First-principles data

At the r2SCAN level, an O atom (bonded to 4 In; 2.88 Å from the defect) at an O vacancy holding one H (charge -1; as H on metal; the missing O was bonded to 4 In; nearest metals In at 2.2 Å, In at 2.2 Å, In at 2.2 Å, In at 2.3 Å and In at 3.6 Å) in amorphous oxide with a metal composition of In:Ga:Zn = 10:1:1 (remark: not checked against measurements; a learned potential made the glass; it may ionize in a larger cell; metals trap two of the electrons, and in HSE06 such forms are almost never as stable as charge +1; without the cell's charged background, about 0.2 eV higher per unit of positive charge; with the core hole its sign may differ) shows an initial-state O 1s binding-energy shift (relative to its element's mean in the defect-free film) of 0.23 eV and an initial-state O 1s binding-energy shift (relative to the same atom without the defect) of 0.24 eV. At the r2SCAN level, an O atom (neighbours Ga at 1.92 Å (which has 5 O), In at 2.09 Å (5 O), In at 2.16 Å (6 O), In at 2.47 Å (5 O); 3.69 Å from the defect) at an O vacancy (charge +2; the missing O was bonded to 2 In and 2 Ga; nearest metals In at 2.2 Å, Ga at 2.2 Å, Ga at 2.3 Å, In at 2.4 Å and In at 3.0 Å) in amorphous oxide with a metal composition of In:Ga:Zn = 3:2:1 (remark: not checked against measurements; a learned potential made the glass; includes a lasting rearrangement of the glass; without the cell's charged background, about 0.2 eV higher per unit of positive charge; with the core hole its sign may differ) shows an initial-state O 1s binding-energy shift (relative to its element's mean in the defect-free film) of -0.43 eV and an initial-state O 1s binding-energy shift (relative to the same atom without the defect) of -0.73 eV. According to r2SCAN, an O atom (bonded to 1 In, 1 Ga and 2 Zn; 3.06 Å from the defect) at an O vacancy holding one H (charge +1; as H on metal; the missing O was bonded to 2 In and 1 Ga; nearest metals In at 2.1 Å, In at 2.2 Å, Ga at 2.9 Å, Zn at 3.8 Å and Zn at 4.1 Å) in amorphous InGaZnO4 of low density (5.53 g/cm³) (remark: not checked against measurements; a learned potential made the glass; without the cell's charged background, about 0.2 eV higher per unit of positive charge; with the core hole its sign may differ) has an initial-state O 1s binding-energy shift (relative to its element's mean in the defect-free film) of 0.40 eV and an initial-state O 1s binding-energy shift (relative to the same atom without the defect) of 0.08 eV. At the r2SCAN level, an O atom (bonded to 3 In; to 4 In without the defect; 3.30 Å from the defect) at an O vacancy (charge 0; the missing O was bonded to 2 In and 1 Ga; nearest metals Ga at 1.6 Å, In at 2.2 Å, In at 2.6 Å, Ga at 3.0 Å and In at 3.6 Å) in amorphous In-Ga oxide (In:Ga = 3:1) (remark: not checked against measurements; a learned potential made the glass; with the core hole its sign may differ) shows an initial-state O 1s binding-energy shift (relative to its element's mean in the defect-free film) of -0.21 eV and an initial-state O 1s binding-energy shift (relative to the same atom without the defect) of -0.38 eV.